r²SCAN-D4/SMD//B3LYP-D4 run on the aqueous cleavage of the Si-O bond of Si(OSiH3)F2-OSiH3 (a cluster model of SiO2) by OH⁻, 6 further explicit waters, etchant at 1 mol/L, associative path (remark: this method missed its lab check; in ωB97M-V/SMD it lies below a neighboring minimum, so is no barrier from that side) finished: Gibbs energy of the fifth transition state relative to the separated reactants (Si-O breaks, 25 °C) = 7.6 kJ/mol
r²SCAN-D4/SMD//B3LYP-D4 run on the aqueous cleavage of the Ti-O bond of TiF3-OSi(OH)3 (a cluster model of a silicate of Ti) by H2O2 (keeping its O-O bond), 3 further explicit waters, etchant at 1 mol/L, a path on which the metal first binds the new group (remark: this method missed its lab check; includes the metal's uptake of water; the metal may hold too few waters; forms with a further bridge, which can be much lower, were left out) finished: Gibbs energy of the fifth transition state relative to the separated reactants (Ti-O breaks, 25 °C) = -31.3 kJ/mol, Gibbs energy of the product complex relative to the separated reactants (25 °C) = -49.0 kJ/mol
ωB97M-V/SMD//B3LYP-D4 run on the aqueous cleavage of the Si-N bond of SiF3-N(CH3)SiH3 (a cluster model of SiCN) by water (helped by H3PO4), 3 further explicit waters, etchant at 1 mol/L, associative path (remark: this method missed its lab check; no saddle was found, so a constrained structure stands in for it) finished: Gibbs energy of the fifth transition state relative to the separated reactants (Si-N breaks, 25 °C) = 3.4 kJ/mol
PBE0-D3(BJ)/SMD//B3LYP-D4 run on aqueous reaction Si(NH2)F2-N(SiH3)2 + HF + HCl (Si–N cleavage, silicon nitride cluster model), 3 additional explicit water molecules, 1 M preassociated etchant, associative pathway (remark: this method missed its lab check; a structure keeps a stray imaginary mode) finished: Gibbs energy of the fifth transition state relative to the separated reactants (Si-N breaks, 25 °C) = -45.0 kJ/mol